crystal	space group	theory	result
La6Mg23P	Fm-3m	DFT (r2SCAN)	rms atomic displacement of lanthanum per Cartesian direction at 298 K 0.104 Å; rms atomic displacement of magnesium per Cartesian direction at 298 K 0.116 Å; rms atomic displacement of phosphorus per Cartesian direction at 298 K 0.110 Å
monoclinic Pb3(IO3)2Cl4	C2/c, monoclinic	DFT (r2SCAN)	rms atomic displacement of lead per Cartesian direction at 298 K 0.147 Å; rms atomic displacement of iodine per Cartesian direction at 298 K 0.110 Å; rms atomic displacement of chlorine per Cartesian direction at 298 K 0.147 Å; rms atomic displacement of oxygen per Cartesian direction at 298 K 0.140 Å